Compound  Case  Theory  Remark  Surface-normal component of the infrared intensity per cell [km/mol]
a-SiO$_2$ surface at a coverage of 4.1 OH/nm²  band of the torsion of CH3 bonded to C (mixed with the Hf-N stretch of N bonded to two C and Hf; one mode per cell) at the reacting site after the step (O)2Hf(NEtMe)2* + H2O → (O)2Hf(NEtMe)(OH)* + HNEtMe (earlier: Hf(NEtMe)4 binds at O-H and loses NEtMe as HNEtMe, then the grafted group loses NEtMe as HNEtMe to another O-H), cell area 1.5 nm²  r²SCAN+rVV10  not checked against measurements; one small patch, and a learned potential made the glass; the product may have lower forms  0.7
β-Si$_3$N$_4$(0001) with NH$_2$ and NH coverages of 6.0 and 6.0 nm⁻²  band of the bend of NH bonded to two Si (the lower in wavenumber of 2 such; one mode per cell) at the reacting site after the step N-H* + MoF6 → N-MoF5* + HF, cell area 1.5 nm²  DFT-PBEsol  not checked against measurements; other bonds also changed, which the equation doesn't show; the product may have lower forms  0.1
Si(100)-(2×1):H with one H bonded to each Si of every dimer  band of the bend of SiH bonded to three Si (4 modes per cell) at the reacting site after the step Si-H* + CoCp2 → Si-C5H5* + CoH(C5H5), cell area 1.2 nm²  DFT-PBEsol  not checked against measurements; the product may have lower forms  0.1
a-InGaZnO$_4$ surface at a coverage of 6.9 OH/nm²  band of the antisymmetric deformation of CH3 bonded to C (6 modes per cell) at the reacting site before the step O-SiH2(NHtBu)* + H2O → O-SiH2(OH)* + tBuNH2 (earlier: SiH2(NHtBu)2 binds at O-H and loses NHtBu as tBuNH2), cell area 1.2 nm²  r²SCAN+rVV10  not checked against measurements; one small patch, and a learned potential made the glass  11
adsorbate-free Mo(110)  band of the C-H stretch of CH bonded to two C and Mo (one mode per cell) at the reacting site before the step C5H5* → C5H4* + H* (earlier: Cp is adsorbed alone), cell area 1.1 nm²  DFT-PBEsol  not checked against measurements  0.0
adsorbate-free Ru(0001)  band of the skeletal bend at C bonded to two C and three Ru (mixed with the Ru-C stretch of CH bonded to two C and Ru; bend of CH bonded to two C and Ru; one mode per cell) at the reacting site after the step C5H5* → C5H4* + H* (earlier: Cp is adsorbed alone), cell area 1.0 nm²  DFT-PBEsol  not checked against measurements; the product may have lower forms  3.3